Formula, Space group, Case, Method, Remark, Result, measured
orthorhombic SrYCuTe₃, #63, -, r2SCAN+rVV10, -, atomic volume 29.4 Å³ per atom, -
hexagonal Ta₅Si₃N, #193, -, DFT (PBEsol), -, calculated E_gap 0.00 eV, -
SbAsSe3, P21/c, neutral Se vacancy, r2SCAN+rVV10, -, change in total cell magnetization due to one vacancy 0.00 μ_B, -
Ag2InGaSe4, I-4, (121) surface, r2SCAN meta-GGA, -, E_surf 0.45 J/m^2, -
triclinic Ca₁₆PtSi₇O₃₂, #1, -, r2SCAN meta-GGA, -, E_form -3.13 eV per atom, -
Te2Br2Cl2, P1, -, r2SCAN+rVV10, -, bulk modulus B 14 GPa, -
In7AlAs8, F-43m, -, HSE06+D3, -, E_form -0.31 eV per atom, -
monoclinic Hg₂CdSe₃, #9, -, HSE06 hybrid DFT, -, calculated E_gap 0.38 eV, -
triclinic Hf₇IrO₁₆, #1, -, r2SCAN meta-GGA, the magnetic order is undecided, net spin moment 0.04 Bohr magnetons per atom, -
monoclinic Ba₂YAg₅S₆, #12, "neutral S vacancy, S-rich conditions", r2SCAN+rVV10, -, ΔEf 2.09 eV, -
trigonal Mn₂ZrS₆, #164, -, r2SCAN+rVV10, -, shear modulus μ 27 GPa; elastic modulus 65 GPa, -
LN-type ZnSnO₃, -, (11-20) slab, r2SCAN+rVV10, -, E_surf 1.81 J/m^2, -
tetragonal LiCoGa₅, #127, -, r2SCAN meta-GGA, -, E_form -0.11 eV per atom, -
CaBiVO5, Pbca, -, r2SCAN+U, -, formation energy of a surface O vacancy 3.39 eV, -
orthorhombic CdIn₄Sb₄S, #44, -, r2SCAN+rVV10, -, shear modulus μ 21 GPa; elastic modulus 55 GPa, -
orthorhombic V₂O₅, #62, -, G0W0 with the Bethe-Salpeter equation (from r2SCAN), "estimated for the indirect exciton, with the direct one at 2.63 eV", calculated G0W0+BSE optical gap 2.49 eV, "V2O5 (orthorhombic, Pmmn): optical gap = 2.2 eV (single crystal, optical absorption edge)"
monoclinic ScV₃O₉, #15, -, r2SCAN meta-GGA, -, net spin moment 0.00 Bohr magnetons per atom, -
Cr2SiO4, Fddd, -, r2SCANh, -, calculated smallest valence-to-conduction band separation at the same k-point 3.58 eV; ρ 4.27 g/cm3; signed distance to the hull of all other phases (positive above) 56 meV atom⁻¹, -
ScTiSb, P4/nmm, (001) surface, r2SCAN+rVV10, -, E_surf 1.11 J/m^2, -
orthorhombic ScPd₃Sn, #63, -, r2SCAN meta-GGA, -, calculated E_gap 0.00 eV, -
monoclinic TaNbO₂N₂, #4, -, r2SCAN meta-GGA, no self-trapped carrier was found, electron self-trapping energy 0.00 eV; small electron polaron binding energy on a metal or metalloid site 0.00 eV, -
Pd3Sn4, C2/m, interstitial B, r2SCAN meta-GGA, -, binding energy of a single interstitial B atom -2.19 eV; excess volume of the cell with one added B atom over the pristine cell 10.1 Å3; change in total cell magnetisation on addition of one boron atom 0.00 μ_B, -
monoclinic CaAl₂O₄, #4, -, HSE06 with spin-orbit coupling, -, calculated E_gap 6.02 eV, -
orthorhombic Sc₄AsS₂, #63, (001) slab, r2SCAN+rVV10, -, electron work function 3.42 eV, -
Mg3CdTe4, P-43m, (331) surface, r2SCAN meta-GGA, -, E_surf 0.45 J/m^2, -
hexagonal ZnHf₃N₂, #194, interstitial Cl atom, r2SCAN meta-GGA, -, excess volume of the cell with one added Cl atom over the pristine cell 0.4 Å3; change in total cell magnetisation on addition of one chlorine atom 0.00 μ_B, -
hexagonal PdTl, #194, (21-30) slab, r2SCAN meta-GGA, -, electron work function 4.03 eV, -
HfRh3B, Pm-3m, (111) surface, DFT (PBEsol), -, E_surf 2.39 J/m^2, -
CsCl-type MgRh, -, -, r2SCAN meta-GGA, -, E_form -0.47 eV per atom, -
trigonal HfTa₃C₂, #164, -, r2SCAN meta-GGA, -, atomic volume 14.2 Å³ per atom, -
HfNb3C4, Pm-3m, dilute N solute, r2SCAN meta-GGA, -, C-site substitutional solution enthalpy of N -1.51 eV; solution energy of N on the C site at saturation 0.36 eV; ΔV per N-for-C substitution -0.7 Å3, -
cubic Sr₁₆YCo₇Nb₈O₄₈, #225, "(111) slab, ISPIN = 1", r2SCAN+U, -, E_surf 1.70 J/m^2, -